Calculated properties

[r²SCAN] Si(001)/SiO2 system, Si dangling bond (backed by three Si, a model of the Pb1 centre) with added Br near the interface, depth in Si = 0.7 Å, relative to interface 2 (remark: one site in one model; the site was built around H, so may be tight; a lower structure may be missing; not checked against measurements): binding energy Eb referenced to an isolated Br atom, positive for a bound state, with the defect charge unchanged at 0 = 2.98 eV, dissociation energy to release a free Br atom with the Fermi level at the VBM of Si (positive if bound) = 2.98 eV, binding energy relative to an isolated Br atom with the Fermi level at Si midgap (positive = bound) = 2.98 eV, Eb vs. free Br atom (EF = EC of Si, positive if bound) = 2.91 eV